{"formula": "monoclinic Ge₂Se₃", "sg": "C2/m", "xc": "LDA", "N(E) within ~0.4 eV of E_F [states/eV per atom]": 0.464}
{"formula": "bromellite (BeO)", "case": "point defect Si_{Be}, 1/24 substitution", "xc": "PBEsol", "substitution energy E_sub [eV]": 6.84}
{"formula": "cubic Ir₇In", "sg": "Fm-3m", "case": "point defect Bᵢ⁰, supercell of 32 atoms, under iridium-rich conditions", "xc": "HSE06", "remark": "doubtful: it includes the strain energy of another functional's geometry", "formation energy [eV]": 0.54}
{"formula": "tetragonal Y₂CoNiB₂N₂", "sg": "P-4m2", "case": "point defect Zn_{Co}, 1/4 substitution", "xc": "HSE06", "substitution energy E_sub [eV]": 0.76}